{"compound": "3-hexyne adsorbed on Si(100)-(2×1), with one Cl on each dimer atom", "system": "coverage 0.85 per nm², reacted: C6H10Cl (with Cl from the surface, on Si)", "method": "ωB97M-V//r2SCAN+rVV10", "remark": "not checked against measurements; other products may be lower", "reaction energy for chemisorption from the gas, with reaction at the surface (negative = exothermic) [eV]": -0.57}